{"formula": "ScOs2Si2", "sg": "#139", "xc": "DFT (r2SCAN)", "atomic volume [A^3/atom]": 15.9}
{"formula": "InGa7O12", "sg": "#2", "xc": "DFT (r2SCAN)", "atomic volume [A^3/atom]": 10.9}
{"formula": "Ag2CdGeSe4", "sg": "#82", "xc": "hybrid DFT (HSE06)", "atomic volume [A^3/atom]": 26.7}
{"formula": "Sr4Nb3O10", "sg": "#139", "xc": "DFT (r2SCAN)", "atomic volume [A^3/atom]": 13.8}